## aqueous cleavage of the Si-O bond of C6H18O3Si3 (SMILES C[Si]1(C)O[Si](C)(C)[O:2][Si:1](C)(C)O1, between its mapped atoms) by acid hydrolysis with H3O⁺, 3 further explicit waters, etchant at 1 mol/L, associative path
r2SCAN-D4/SMD//B3LYP-D4 results
remark: this method missed its lab check; probably too high, as the hydronium must stay beside the bond
Gibbs energy barrier at 25 °C (largest rise from the reactants or any minimum reached first): 96.4 kJ/mol
log10 of the Eyring rate per bond in s⁻¹ (25 °C, 1 mol/L of etchant): -4.1

## V_O defect in amorphous In-Ga-Zn oxide, In/Ga/Zn = 4/2/3, mean over sites, Fermi level at the conduction band minimum, against ½O2
HISS results
remark: a learned potential made the glass; not checked against measurements
formation energy (charge +2): 4.06 eV

## monoclinic GaInO₄Zn [P2/m], Si-on-Ga substitution complexed with Zn on the Ga site, Ga and Zn ordered in rows, charge +1, spin 1/2, about C1 symmetry, nucleus: In with 6 O at 2.16 to 2.23 Å, 4.63 Å from the atom with the most spin
HSE06 hybrid DFT results
quadrupole coupling eQVzz/h of ¹¹⁵In: 185 MHz
field-gradient asymmetry η: 0.49
net spin on the atom (in its Voronoi cell): 0.000 electrons
net s spin on the atom (in its PAW sphere): -0.001 electrons

## cleavage of the Si–N bond of the silicon nitride cluster model Si(NH₂)(OH)₂-NHSiH₃ by HF in aqueous solution, 3 further explicit waters, etchant at 1 mol/L, associative path
LC-ωPBE-D3(BJ)/SMD//B3LYP-D4 results
remark: this method missed its lab check; in ωB97M-V/SMD it lies below a neighboring minimum, so is no barrier from that side
Gibbs energy of the second transition state relative to the separated reactants (H transfer, 25 °C): 11.8 kJ/mol
Gibbs energy of the third transition state relative to the separated reactants (2 H transfers, 25 °C): 11.1 kJ/mol

## first transition state in the aqueous cleavage of the Sn-N bond of Sn(OH)3-NHSn(OH)3 (a cluster model of the oxidised surface of a nitride of Sn) by HF, 3 further explicit waters, etchant at 1 mol/L, a path on which the metal first binds the new group; at this point: Sn-F forms, Sn-O breaks and H transfer
ωB97M-V/SMD//B3LYP-D4 results
Sn-N Wiberg bond order (bond to the leaving group): 0.58
intrinsic atomic orbital charge on the central Sn: 1.95 e
intrinsic atomic orbital charge on the leaving N: -0.94 e
Sn-F Wiberg bond order (forming bond): 0.12

## hydroxylated monoclinic ZrO2(-111), with 4.5 bridging OH per nm², HfCl4 adsorbed, 1.33 nm² cell, gas at 10 Pa
transition-state theory on HSE06-D3(BJ)//r2SCAN+rVV10 results
remark: not checked against measurements; includes a rearrangement of the surface
log10 of the equilibrium fractional coverage by the intact molecule, ignoring reactions (250 °C): 0.0

## gaseous MoBr2(CO)⁺, quartet, cation of: dibromo(carbonyl)molybdenum
r2SCAN-D4//ωB97X-D3(BJ) results
remark: the doublet is spin-contaminated, so the true gap may differ much
electronic energy of the doublet relative to the quartet: 0.25 eV

## polar orthorhombic (Pca21) Hf0.5Zr0.5O2 with Si on 3.12% of the cation sites, stress-free, one quasi-random Zr16Hf15SiO64 cell, uniform polarization reversal through the tetragonal structure
r2SCAN+rVV10 results
remark: this method missed its lab check; real films switch at far lower fields
intrinsic coercive field from the path's steepest slope (forward): 9.5 MV/cm
intrinsic coercive field from the path's steepest slope (backward): 7.6 MV/cm

## monocation [Ag(NH₃)₂]⁺ in water solution, linear, singlet
ωB97M-V/SMD//B3LYP-D4 with no outer waters results
Wiberg bond order from Ag to ammonia: 0.29

## α-Ga₂O₃ [R3̄c], Fe interstitial defect, charge +2, 4 unpaired electrons, no free-carrier scattering, 1e20 defects/cm³
r2SCAN + T-matrix and Boltzmann transport results
remark: this method missed its lab check on dopants that give free carriers; the defect's scattering is probably a little low; leaves out scattering by the defect's spin or reorientation
mean phonon-defect scattering rate from the force-constant change alone (1.5 THz): 6.6 ns⁻¹
mean phonon-defect scattering rate from the force-constant change alone (2 THz): 25 ns⁻¹
mean phonon-defect scattering rate from the force-constant change alone (3 THz): 170 ns⁻¹
mean phonon-defect scattering rate from the force-constant change alone (4 THz): 160 ns⁻¹
mean phonon-defect scattering rate from the force-constant change alone (6 THz): 130 ns⁻¹
mean phonon-defect scattering rate from the force-constant change alone (8 THz): 230 ns⁻¹

## TiO₂:Al (rutile, 2 Al_Ti + 1 V_O in 8 f.u.), lowest arrangement found, (100) film at -2% biaxial strain, space group P1, the ideal rutile cell's axes
r2SCAN+rVV10 results
remark: this method missed its lab check; r2SCAN+rVV10 missed a lab check of how strain shifts anatase's soft mode; undoped rutile TiO2 comes out much too soft
soft-mode frequency along a: 270 cm-1
soft-mode frequency along b: 270 cm-1
soft-mode frequency along c: 169 cm-1
soft-mode share of the ionic permittivity along a: 0.16
soft-mode share of the ionic permittivity along b: 0.12
soft-mode share of the ionic permittivity along c: 0.46

## gaseous Si(GeH3)Cl3, name: trichloro(germyl)silane
ωB97M-V//ωB97X-D3(BJ) results
vertical ionization energy: 10.48 eV

## an adlayer of NO on Si-terminated ZrSi2(021) (axes c < a < b), 0.92 nm² cell
RPBE//rev-vdW-DF2 results
remark: not checked against measurements; lies above a mixture of thinner and denser layers in rev-vdW-DF2
mean adsorption energy per adsorbate (negative if bound) (3.3 per nm²): -1.58 eV

## pristine (010) facet of Pnma NiSi (smallest lattice constant b), Cl atom (bonded to Si of the surface) of reacted SiMe3Cl (split into C3H9Si (on Si) and Cl (on Si)), coverage 0.89 per nm²
RPBE ΔSCF on r2SCAN+rVV10 geometries results
remark: its lab check passed, but had no case like this; the thin slab distorts; the surface is metastable, as it has a lower form; other products may be lower
core-level Cl 2p3/2 binding energy (from the Fermi level, calibrated to one measured line): 198.68 eV

## adsorbate-free Cu(100) surface, ordered monolayer of the thiol C10H5F17S (R-SH → RS* + ½ H2, R = 1H,1H,2H,2H-perfluorodecyl), 3.16 molecules per nm², 1 per cell
rev-vdW-DF2 results
remark: not checked against measurements
work function of the uncoated surface: 4.81 eV

## OH-terminated α-cristobalite SiO₂(101), 4.9 single SiOH/nm², reaction O-AlMe(OiPr)* + O3 → O-Al(OiPr)(OOOMe)* (oxidant's insertion; following O-H* + AlMe2(OiPr) → O-AlMe(OiPr)* + CH4; the grafted Al is bonded to one O and one OH of the surface), 1.63 nm² cell
transition-state theory on r2SCAN+rVV10 results
remark: not checked against measurements; a barrierless path may exist; a lower path may exist; one determinant describes ozone poorly
log10 of the rate constant of crossing the barrier in s⁻¹ (from the adsorbed state, 300 °C): 11.2
log10 of the rate constant of crossing the barrier in s⁻¹ (from the adsorbed state, 400 °C): 11.3

## bare Ru(0001) slab, N atom (bonded to 3 F, and to Ru of the surface) of intact adsorbed NF3, coverage 0.99 per nm²
RPBE ΔSCF on r2SCAN+rVV10 geometries results
remark: not checked against measurements; at best metastable, as a reacted form is lower
core-level N 1s binding-energy shift (relative to N bonded to 3 F in gaseous NF3, after adding the adsorbate-free surface's work function): -4.81 eV

## 3C-SiC [F-43m], O on C's site, charge +1, 1 unpaired electron, no free-carrier scattering, 1e20 defects/cm³
HSE06 (partly with r2SCAN force constants) + T-matrix and Boltzmann transport results
remark: the same calculation in r2SCAN missed its lab check on dopants that give free carriers; the defect's scattering is probably a little low; leaves out scattering by the defect's spin or reorientation
mean phonon-defect scattering rate from the force-constant change alone (2 THz): 0.54 ns⁻¹
mean phonon-defect scattering rate from the force-constant change alone (3 THz): 4.5 ns⁻¹
mean phonon-defect scattering rate from the force-constant change alone (4 THz): 44 ns⁻¹
mean phonon-defect scattering rate from the force-constant change alone (6 THz): 130 ns⁻¹
mean phonon-defect scattering rate from the force-constant change alone (8 THz): 43 ns⁻¹
mean phonon-defect scattering rate from the force-constant change alone (12 THz): 88 ns⁻¹

## amorphous In-Ga-Zn oxide (In:Ga:Zn = 1:1:4), O atom (neighbours Zn at 1.95 Å (which has 4 O), In at 2.04 Å (5 O), In at 2.10 Å (6 O)), defect-free, quenched sample 2, 1 eV broadening, energy scale calibrated to ZnO's measured peak
r2SCAN with a full core hole results
remark: not checked against measurements; a learned potential made the glass
peak cross-section of the O K-edge absorption (1st of 4 peaks): 0.82 Mb
peak cross-section of the O K-edge absorption (2nd of 4 peaks): 0.73 Mb
peak cross-section of the O K-edge absorption (3rd of 4 peaks): 0.58 Mb
peak cross-section of the O K-edge absorption (4th of 4 peaks): 0.68 Mb

## H-terminated Si(100)-(2×1) (one H per dimer atom), ordered monolayer of the alkene C8H7F9 (Si-H* + R-CH=CH2 → Si-CH2CH2R*, R = 1H,1H,2H,2H-perfluorohexyl), 3.38 molecules per nm², 2 per cell
optB88-vdW on rev-vdW-DF2 geometries results
remark: not checked against measurements
reaction energy per molecule (from the uncoated surface and the gas, negative if favourable): -2.16 eV

## gaseous TaCpCl4, name: tetrachloro(cyclopentadienyl)tantalum
ωB97X-D3(BJ) results
Hirshfeld charge on the Ta atom: 0.56 e
Hirshfeld charge on the cyclopentadienyl ligand: 0.23 e
Hirshfeld charge on each Cl atom: -0.20 e

## tetragonal Ni₂Si₂Zr [I4/mmm]
r2SCAN meta-GGA results
remark: not checked against measurements
share of the Fermi surface area (open sheets): 90 %
share of the Fermi surface area (closed hole pockets): 10 %

## gas-phase dissociative electron attachment e⁻ + SiH2(SMe) → SiH(SMe)⁻ + H
PBE0-D3(BJ)//ωB97X-D3(BJ) results
remark: not checked against measurements
thermochemical threshold energy at 0 K: 1.48 eV

## gas-phase dissociative ionization e⁻ + AsH(OMe) → As(OMe)⁺ + H + 2 e⁻
B2GP-PLYP-D3(BJ)//ωB97X-D3(BJ) results
remark: not checked against measurements
thermochemical threshold energy at 0 K: 10.68 eV